Calculated properties

r2SCAN meta-GGA run on silicon-doped GaAlAs₂ (P-4m2) containing 6.8×10²⁰ cm⁻³ of substitutional Si_Al (6.25% of that sublattice), chemically ordered alloy, periodic neutral impurities, r2SCAN lattice of the undoped host, spin-orbit coupling neglected (remark: not checked against measurements) finished: energy of the conduction valley at Γ relative to the band edge (undoped host) = 0.074 eV, change on doping in the energy of the conduction valley at Γ relative to the band edge = -0.030 eV, energy of the conduction valley at 0.94 of the way from Γ to M relative to the band edge (undoped host) = 0.304 eV, change on doping in the energy of the conduction valley at 0.94 of the way from Γ to M relative to the band edge = 0.002 eV
PBEsol ΔSCF on r²SCAN+rVV10 geometries run on hydroxylated monoclinic HfO2(-111), with 2.3 terminal OH and 2.3 bridging OH per nm², Hf atom (bonded to 4 O, and to 2 O of the surface) of intact adsorbed Hf(OtBu)4, coverage 0.57 per nm² (remark: not checked against measurements; less sure for a transition metal in a compound) finished: core-level Hf 4f7/2 binding-energy shift (relative to Hf bonded to 4 O in gaseous Hf(OtBu)4) = 0.23 eV
HSE06 hybrid DFT run on (Zn, W) co-doped monoclinic Hf₀.₅Zr₀.₅O₂ (P21/c) with 3.12% Zn and 3.12% W on the cation sites, cell and ions relaxed to zero stress, single Hf₁₅Zr₁₅ZnWO₆₄ SQS cell (remark: not checked against measurements) finished: mean optical permittivity = 4.44
r2SCAN meta-GGA run on amorphous In-Zn-O with In:Zn = 1:2, O atom (bonded to 2 In and 2 Zn; 3.50 Å from the defect) at an O vacancy holding two H (charge 0; as two H on metals; the missing O was bonded to 1 In and 3 Zn; nearest metals Zn at 1.8 Å, In at 1.8 Å, Zn at 2.2 Å, Zn at 2.7 Å and In at 3.2 Å) (remark: not checked against measurements; a learned potential made the glass; with the core hole its sign may differ) finished: initial-state O 1s binding-energy shift (relative to its element's mean in the defect-free film) = 0.44 eV, initial-state O 1s binding-energy shift (relative to the same atom without the defect) = 0.07 eV